{"formula": "(0001) beta-zirconium nitride bromide surface", "xc": "band alignment in G0W0 (on r²SCAN's bands)", "ionisation potential of the most stable crystal face from one-shot GW [eV]": 7.14, "EA (G0W0) [eV]": 4.54}
{"formula": "CuAlO2, doped with 10^19.3 cm⁻³ Mg, grown at 700 °C with anion share 1 and copper share 0", "xc": "VASP (PBEsol)", "acceptor depth [eV]": 0.541, "compensating charge density (log10 of the value in cm⁻³)": 14.08}
{"formula": "ZrN on 1.8 nm HfO2 and 0.7 nm SiO2, cap plane with 1 Ti, oxygen plane with 3 vacant, contact plane with 4 vacant", "xc": "Tsu-Esaki tunnelling with the PBEsol/HSE06 barrier and PBEsol band mass", "log₁₀(J_gate) [A/cm²]": -2.50}
{"formula": "DyFeNiSi2", "sg": "I-4m2", "xc": "r²SCAN", "remark": "4f moments left out", "magnetic moment [μ_B/atom]": 0.00}
{"formula": "4H-SiC crystal grown at 1200 °C (anion share 1) with Al incorporated at 10^17.2 cm⁻³", "xc": "HSE06 defect energies in mass action", "decimal logarithm of the hole number density per cubic centimetre": 16.52, "dopant chemical potential relative to saturation [eV]": -0.779}
{"formula": "hexagonal Ge1 Os3 Sc3 Si2", "sg": "P6̄2m", "xc": "r²SCAN", "crystal density [g/cm^3]": 9.82, "energy relative to competing phases [meV per atom]": 119, "cohesive energy (E_coh) [eV atom⁻¹]": 6.23, "N(EF) [per eV per atom]": 0.22}
{"formula": "tetragonal thorium oxyselenide", "sg": "P4/nmm", "xc": "optB86b-vdW", "enthalpy of formation [eV atom⁻¹]": -3.06}
{"formula": "WSe₂:Nb ([Nb] = 10^20.6 cm⁻³, growth temperature 1100 °C, anion share 0.55)", "xc": "VASP (PBEsol with hybrid band edges)", "decimal logarithm of the hole number density per cubic centimetre": 20.60, "log10 dopant solubility [cm^-3]": 20.86, "dopant chemical potential relative to saturation [eV]": -0.171}
{"formula": "tetragonal Cd1 K1 O4 P1", "sg": "I4̄", "xc": "r²SCAN", "enthalpy of formation [eV atom⁻¹]": -2.15}
{"formula": "GaP doped to 10^15.6 cm⁻³ with magnesium, grown at 800 °C in 10^−1 bar of hydrogen with the anion chemical potential a fraction 0.5 of the way from the anion-poor to the anion-rich limit, and subsequently annealed at 475 °C", "xc": "HSE (33% exact exchange) defect and phase energies in mass action", "dopant chemical potential relative to saturation [eV]": -0.829}
{"formula": "trigonal Co5 Ni26 Si12", "sg": "P321", "xc": "r²SCAN", "atomic volume [Å³ per atom]": 10.7}
{"formula": "tetragonal zinc silicate", "sg": "I4̄2d", "xc": "r²SCAN", "enthalpy of formation [eV atom⁻¹]": -2.25, "experiment": "Zn2SiO4 (willemite, R-3): formation enthalpy -1645 kJ/mol (298 K)"}
{"formula": "(001) orthorhombic Pt1 W1 surface", "sg": "Pmma", "xc": "r²SCAN+rVV10", "work function [eV]": 5.29}
{"formula": "calcite-type gallium borate", "sg": "R3̄c", "xc": "r²SCAN+rVV10", "m*_DOS,e [mₑ]": 0.67, "smallest principal value of the conduction-band effective mass tensor [mₑ]": 0.45, "heaviest principal electron mass [mₑ]": 1.60, "splitting between the lowest and next conduction bands at the conduction band minimum [eV]": 2.14, "density of states effective mass of holes mdh [mₑ]": 9.46, "lowest hole effective mass in any crystal direction [mₑ]": 2.12}
{"formula": "rhombohedral calcium cyanamide", "sg": "R3̄m", "xc": "HSE06", "calculated Eg [eV]": 4.86}
{"formula": "cubic O6 Se2 Si1", "sg": "Pa3̄", "xc": "r²SCAN", "crystal density [g/cm^3]": 4.28, "cohesive energy (E_coh) [eV atom⁻¹]": 4.43}
{"formula": "InZrF7", "sg": "P21", "xc": "r²SCAN+rVV10", "m*_DOS,e [mₑ]": 0.97, "smallest principal value of the conduction-band effective mass tensor [mₑ]": 0.64, "heaviest principal electron mass [mₑ]": 1.68, "splitting between the lowest and next conduction bands at the conduction band minimum [eV]": 1.18, "density of states effective mass of holes mdh [mₑ]": 19.74, "lowest hole effective mass in any crystal direction [mₑ]": 10.88}
{"formula": "(201) monoclinic Ac1 Pt2 Si2 surface", "sg": "C2/m", "xc": "r²SCAN", "surface energy γ [J/m2]": 1.19}
{"formula": "SrRh2Ge2", "sg": "I4/mmm", "case": "(001) surface, another cut", "xc": "GGA-PBE", "surface energy γ [J/m2]": 0.90}
{"formula": "(010) orthorhombic Ge3 Hf2 Te1 surface", "sg": "Cmcm", "xc": "r²SCAN+rVV10", "work function [eV]": 4.72}
{"formula": "tetragonal As2 Co2 La1", "sg": "I4/mmm", "case": "treated as non-magnetic", "xc": "r²SCAN", "calculated Eg [eV]": 0.00}
{"formula": "LaYNi3", "sg": "R-3m", "xc": "GGA-PBE", "magnetic moment [μ_B/atom]": 0.00}
{"formula": "Zr in CHA-type silica with 2 Ge", "xc": "Our DFT code (rVV10)", "Eb(CH₃CN) [kJ mol⁻¹]": 113, "ρ_calc [g/cm^3]": 1.78, "pore limiting diameter [Å]": 3.6}
{"formula": "surface of NC–Si–O–Si(NH)–Br dimers (strain ε = +1.5%)", "xc": "VASP (PBE, half hole)", "N 1s binding energy shift [eV]": -0.94, "right-atom Si 2p core level shift [eV]": 1.55}
{"formula": "12R-PbI2", "sg": "R-3m", "xc": "HSE06+D3", "calculated Eg [eV]": 2.82, "experiment": "PbI2 (P-3m1): band gap 2.55 eV"}
{"formula": "(001) tetragonal Hf1 S1 Si1 surface", "sg": "P4/nmm", "xc": "learned potential, on a structure that it relaxed and DFT didn't", "ΔE_H* (MLFF energy and relaxation, not DFT-relaxed) [eV]": 1.18, "E_ads of CH₃ (MLIP energy and geometry, no DFT relaxation) [eV]": 1.83, "MLIP-predicted ΔE_H* − ΔE_CH₃* on a structure relaxed with the MLIP only [eV]": -0.65}
{"formula": "tetragonal Al8 Cu4 Nb1", "sg": "I4/mmm", "case": "Hᵢ center", "xc": "r²SCAN", "binding energy of a single interstitial H atom [eV]": -0.76, "volume change on inserting one H atom [Å³]": 2.9, "ΔM_tot of the cell on adding one H atom [μ_B]": 0.00}
{"formula": "Ge(110) covered with 3 atomic planes of AlP and topped with Rh", "xc": "GGA-PBEsol", "log₁₀(midgap DOS) [per eV and cm²]": 13.41, "work of separation per unit area [J/m2]": 2.05}
{"formula": "KCuZrTe3", "sg": "Cmcm", "xc": "r²SCAN+rVV10", "magnetic moment [μ_B/atom]": 0.00}
{"formula": "hexagonal B6 Hf2 Zr1", "sg": "P6/mmm", "xc": "r²SCAN", "atomic volume [Å³ per atom]": 10.0}
{"formula": "orthorhombic aluminum antimonate", "sg": "Cmmm", "xc": "r²SCAN+rVV10", "calculated Eg [eV]": 2.74}
{"formula": "OV⁰ in 3C-SiC with back C at (−0.6, −1.6, −1.4)% strain", "xc": "r²SCAN with broken-symmetry determinants", "singlet energy relative to the triplet [eV]": 0.12}